Computed values

[DFT (r2SCAN)] Ba2CuGa3Sn4 (space group No. 115): N(EF) with SOC = 0.33 per eV per atom
[DFT (r2SCAN)] Sc6Pt5Ga (space group P2/m): average atomic basin volume of scandium from Bader analysis = 10.4 Å^3, average atomic basin volume of platinum from Bader analysis = 26.6 Å^3, average atomic basin volume of gallium from Bader analysis = 20.2 Å^3
[DFT (r2SCAN)] TiCrRhZn (space group No. 216): average atomic basin volume of titanium from Bader analysis = 10.0 Å^3, average atomic basin volume of chromium from Bader analysis = 12.8 Å^3, average atomic basin volume of rhodium from Bader analysis = 20.3 Å^3, average atomic basin volume of zinc from Bader analysis = 13.1 Å^3
[r²SCAN+U shifted to the HSE06 gap] K3FeO4 (space group Pnma): calculated excess of the optical onset over the energy gap = 0.06 eV, direct absorption onset at α = 10 μm⁻¹ = 3.17 eV, coefficient of direct absorption for 589 nm light = 0.91 per μm, ideal PCE at 0.5 μm absorber thickness (direct transitions only) = 18.1 %
[DFT (r2SCAN)] MnPd2O6 (space group No. 58): average atomic basin volume of manganese from Bader analysis = 6.7 Å^3, average atomic basin volume of palladium from Bader analysis = 10.7 Å^3, average atomic basin volume of oxygen from Bader analysis = 10.3 Å^3
[r²SCAN+rVV10 shifted to the HSE06 gap] Ca3HgCl8 (space group No. 166): direct absorption onset at α = 1 μm⁻¹ = 4.14 eV, calculated excess of the optical onset over the energy gap = 0.49 eV, direct absorption onset at α = 10 μm⁻¹ = 4.91 eV, coefficient of direct absorption for 589 nm light = 0.00 per μm, ideal PCE at 0.5 μm absorber thickness (direct transitions only) = 0.0 %
[DFT (r2SCAN)] BaCuF6 (space group R-3m): reflectivity for light of wavelength 450 nm = 22 %, reflectivity for light of wavelength 550 nm = 17 %, reflectivity for light of wavelength 633 nm = 9 %, reflectivity for light of wavelength 650 nm = 9 %
[DFT (r2SCAN)] Sc5TiP6 (space group C2/m): heat of formation = -1.6 eV/atom
[DFT (r2SCAN)] Mg4Pt7Ge6 (space group Im-3m): average atomic basin volume of magnesium from Bader analysis = 5.8 Å^3, average atomic basin volume of platinum from Bader analysis = 22.0 Å^3, average atomic basin volume of germanium from Bader analysis = 16.6 Å^3
[r²SCAN+rVV10] Bi4SnTe7 (space group P-3m1): G = 19.7 GPa, elastic modulus = 48.9 GPa, Poisson ratio (ν) = 0.24, D_calc = 7.42 g cm⁻³, bulk modulus (K) = 29.7 GPa, universal anisotropy index (5G_V/GR + KV/KR − 6) = 1.7
[DFT (r2SCAN)] MgZr3Ir4 (space group No. 166): zirconium 4d density of states at the Fermi energy per eV per zirconium atom = 0.54, iridium 5d density of states at the Fermi energy per eV per iridium atom = 0.87
[DFT (r2SCAN)] Li4CuWO6 (space group No. 5): hole effective mass along the b axis = 10 m0, mh at 6° to [100] = 17 m0
[r²SCAN+rVV10] Cs2KSmCl6 (space group No. 225) (remark: 4f levels left out): hull distance = 24 meV per atom, D_calc = 3.17 g cm⁻³
[r²SCAN+rVV10] C11H18Cl3N3O3 (space group No. 7): hole effective mass along a = 5.3 m0, hole effective mass along the b axis = 33 m0, out-of-plane hole effective mass (⊥ ab) = 38 m0
[DFT (r2SCAN)] ScMgIr4Ga2 (space group No. 123): distance between the nearest iridium and gallium atoms = 2.64 Å, distance between the nearest magnesium and iridium atoms = 2.64 Å, distance between the nearest scandium and iridium atoms = 2.68 Å
[DFT (r2SCAN)] Ba3Mg4Ga4 (space group Immm): ρλ along the worst axis = 44.3 ×10⁻¹⁶ Ω m²
[DFT (r2SCAN)] Ba2B12H12 (space group No. 202): μ_Ba = 0.09 Bohr magnetons
[r²SCAN+SOC] RbK2PaF8 (space group No. 119): r2SCAN-calculated gap including spin-orbit effects = 4.82 eV
[r²SCAN+U] BaNiF6 (space group No. 166): G = 21.0 GPa, elastic modulus = 55.6 GPa, Poisson ratio (ν) = 0.32, D_calc = 4.71 g cm⁻³, bulk modulus (K) = 51.7 GPa, universal anisotropy index (5G_V/GR + KV/KR − 6) = 1.4
[r²SCAN+rVV10] MgRhF6 (space group No. 12): Curie–Weiss temperature = -14 K
[DFT (r2SCAN)] LaGdCu2O2S2 (space group P4mm): effective mass of conduction electrons within the a–b plane = 0.41 m0, electron effective mass along [001] = 1.0 m0
[DFT (r2SCAN)] SrCaMg2Au4 (space group No. 166): volume-specific absorption cross-section σ_abs/V of a small sphere in H₂O (400–700 nm) = 33 μm²/μm³, volume-specific absorption cross-section σ_abs/V of a small sphere in H₂O (700–1350 nm) = 5.6 μm²/μm³
[DFT (r2SCAN)] Ba5Pd2Au (space group No. 140): per-atom electron population of the occupied Ba(5p) states = 6.0, occupied Ba 5p band centre relative to EF = -14.41 eV, per-atom electron population of the occupied Pd(4d) states = 9.7, occupied Pd 4d band centre relative to EF = -2.86 eV, per-atom electron population of the occupied Au(5d) states = 9.9, occupied Au 5d band centre relative to EF = -4.34 eV
[DFT (r2SCAN)] Mn2FeSn (space group No. 44): V/N = 15 Å^3/atom